First-principles data

Q: What does PBEsol+SOC give for Be<sub>2</sub>P<sub>3</sub>SbSi<sub>2</sub> (C2)?
A: The computed E<sub>g</sub> is 0.53 eV.

Task: estimate the HSE06 hybrid DFT result for CFe<sub>2</sub>Ga<sub>2</sub>Y (P4/mmm) ((001) plane strained biaxially by +1.5%).
Answer: computed E<sub>g</sub> 0.00 eV

When BeTe (F-43m) is measured, the band gap is 2.8 eV (indirect).
Q: What does RS-DDH give for B3 BeTe?
A: The computed E<sub>g</sub> is 2.75 eV.

Q: What does DFT (PBEsol) give for CKO<sub>3</sub> (R-3c)?
A: The computed E<sub>g</sub> is 0.00 eV.

Task: estimate the r2SCAN-L result for Tl3NbSe4 (I-43m).
Answer: computed E<sub>g</sub> 2.19 eV

Task: estimate the TPSS result for As<sub>2</sub>HfTi<sub>2</sub>Zr (I4mm) (at a pressure of 5 GPa).
Answer: computed E<sub>g</sub> 0.00 eV

Task: estimate the HSEsol result for HfCuGeSi (P4/nmm).
Answer: computed E<sub>g</sub> 0.00 eV

Q: What does r2SCAN meta-GGA give for Ca2ZnSSe2 (Cmc21)?
A: The computed E<sub>g</sub> is 2.85 eV.

Q: What does DFT (PBEsol) give for Au<sub>2</sub>CuSn (R3m)?
A: The computed E<sub>g</sub> is 0.00 eV.

Task: estimate the DD-r2SCANH result for zircon-type O<sub>4</sub>SiTi.
Answer: computed E<sub>g</sub> 4.69 eV

Experiment gives Bi2O3 (phase not stated) a band gap of 2.8 eV (n-type).
Task: estimate the HSE06 hybrid DFT result for HP-Bi2O3 (P31c).
Answer: computed E<sub>g</sub> 2.73 eV

Q: What does RS-DDH give for CaO<sub>6</sub>SrTi<sub>2</sub> (R3)?
A: The computed E<sub>g</sub> is 5.94 eV.